First-principles data

NiZn3 (I4/mmm, No. 139) | r²SCAN | volume: 12.6 Å³ per atom
NbCoPb (F-43m, No. 216), on the lattice of NbIrPb | PBEsol | calculated smallest direct gap: 1.192 eV
Cd3Cu3S2Se4 (P-3m1, No. 164) | PBEsol | volume: 18.2 Å³ per atom
Ta2Nb2CN (P3m1, No. 156), +2% biaxial strain in the (0001) plane, other dimensions held | r²SCAN | lowest optical phonon at the zone centre (negative if imaginary): 67.26 cm⁻¹
CoCuAu8 (Cmmm) | SOGGA (remark: not the ground state; doubtful) | density of states within about 0.2 eV of the Fermi level: 0.704 states/eV per atom
YIn2AlN4 (Pm, No. 6) | PET-OMAD-S (machine-learned potential) (remark: without LO-TO splitting) | highest zone-center phonon: 681 cm⁻¹
Hf3S2Se2Te2 (P3m1, No. 156), -2.25% biaxial strain in the (0001) plane | r2SCAN+D3(BJ) (remark: without LO-TO splitting) | highest zone-center phonon: 309 cm⁻¹
Sc6Al2BO (Fm-3m, No. 225) | r²SCAN | phonon-limited resistivity at 300 K: 25.8 μΩ cm
TaPt5 (Cmmm) | r2SCAN-L | density of states within about 0.2 eV of the Fermi level: 0.746 states/eV per atom
Rh3NiAl4 (P4/mmm) | r²SCAN | formation energy: -1.03 eV per atom
cubic CdS (F-43m, No. 216), -1% uniaxial strain along [001] | HISS | calculated band gap: 2.54 eV; vs observed: unstrained CdS (sphalerite, F-43m): band gap = 2.42 eV (298 K)
NbWAl (I4mm, No. 107) | SOGGA | density of states within about 0.2 eV of the Fermi level: 0.501 states/eV per atom | mean Fermi velocity: 3.907 10⁵ m/s | Drude plasma energy (mean over directions): 3.694 eV | Drude plasma energy (in the basal plane): 3.482 eV | Drude plasma energy (along c): 4.086 eV | resistivity times mean free path, ρλ (mean over directions): 17.03 10⁻¹⁶ Ω m²
RuPtP (F-43m, No. 216) | r²SCAN | density of states within about 0.2 eV of the Fermi level: 0.325 states/eV per atom | mean Fermi velocity: 8.929 10⁵ m/s | shear modulus (Hill average): 95.46 GPa | Young's modulus (Hill average): 254.6 GPa | elastic constant C11: 523.9 GPa | elastic constant C12: 120.2 GPa
Ta2VB4 (Immm) | r²SCAN | electron-phonon coupling constant λ: 0.369 | electrons' mean free path at 300 K: 8.475 nm
corundum-type In2S3, -0.5% biaxial strain in the (10-10) plane | PBEsol | lowest optical phonon at the zone centre (negative if imaginary): 62.24 cm⁻¹
anti-CdI2-type Ti2O (P-3m1), +3% shear strain between [11-20] and [1-100] | PBEsol | lowest optical phonon at the zone centre (negative if imaginary): 150.6 cm⁻¹
HgPt3Al8 (Pm-3m, No. 221) | HSE06 | calculated band gap: 0.00 eV
Si3GeS6Se2 (P1, No. 1) | rVV10 (remark: doubtful: it relaxed to a cell whose proportions differ from the given one's by over 8%) | electron effective mass: 0.92 electron masses
Sn3CSi (R3m, No. 160) | HSE06 | formation energy: 0.62 eV per atom
Fe2AlB2 (Cmmm, No. 65) | r²SCAN | formation energy: -0.31 eV per atom
Ga2AlP2As (I-4m2, No. 119), -2.25% biaxial strain in the (001) plane, other dimensions held | LDA | energy relative to the unstrained cell: 13.76 meV/atom | mean in-plane stress, positive in tension: -4.872 GPa
Hf6NbCr2In3 (Cmmm, No. 65) | HSE06 | volume: 19.8 Å³ per atom
MgZrIrCo (F-43m, No. 216), +3% biaxial strain in the (110) plane | HSE06 | density of states within about 0.2 eV of the Fermi level: 0.111 states/eV per atom | energy relative to the unstrained cell: 27.41 meV/atom | mean in-plane stress, positive in tension: 9.047 GPa
BaScCu2Si2 (P-3m1, No. 164) | PBEsol | elastic constant C33: 123.1 GPa | elastic constant C44: 38.66 GPa | Drude plasma energy (mean over directions): 3.329 eV | Drude plasma energy (in the basal plane): 3.666 eV | Drude plasma energy (along c): 2.525 eV | resistivity times mean free path, ρλ (mean over directions): 21.88 10⁻¹⁶ Ω m²
LaRu2SiP (I4mm, No. 107) | HSE06 | density of states within about 0.2 eV of the Fermi level: 0.337 states/eV per atom
PtRh5 (P-62m, No. 189) | r²SCAN | resistivity from phonons at 300 K (in the basal plane): 16.44 μΩ cm | resistivity from phonons at 300 K (along c): 10.82 μΩ cm | electron-phonon coupling constant λ: 0.644 | electrons' mean free path at 300 K: 3.507 nm
ScCo2ZnGe2 (P-3m1, No. 164) | PBEsol | elastic constant C33: 174.9 GPa | elastic constant C44: 66.08 GPa | Drude plasma energy (mean over directions): 4.141 eV | Drude plasma energy (in the basal plane): 4.518 eV | Drude plasma energy (along c): 3.258 eV | resistivity times mean free path, ρλ (mean over directions): 12.44 10⁻¹⁶ Ω m²
ScTiCo2 (Cmmm, No. 65) | PBEsol (remark: doubtful: two programs disagree under PBEsol) | density of states within about 0.4 eV of the Fermi level: 0.796 states/eV per atom
InB3N4 (P-43m), +2% biaxial strain in the (111) plane | r²SCAN | lattice constant a: 4.049 Å | density: 5.090 g/cm³ | mean distance to the nearest neighbour: 1.685 Å | shortest distance from In to its first shell of neighbours: 1.981 Å | longest distance from In to its first shell of neighbours: 1.985 Å | strain normal to the (111) plane: -1.282 %
BaCdSn2Se4 (C2/m, No. 12) | r²SCAN | lowest optical phonon at the zone centre (negative if imaginary): 35.68 cm⁻¹
SnGeBi2Te5 (R3m, No. 160), +1.6% uniaxial strain along [1-100] | r2SCAN+rVV10 (remark: without LO-TO splitting) | highest zone-center phonon: 172 cm⁻¹
Au2GaSb (R3m, No. 160) | rev-vdW-DF2 | volume: 21.6 Å³ per atom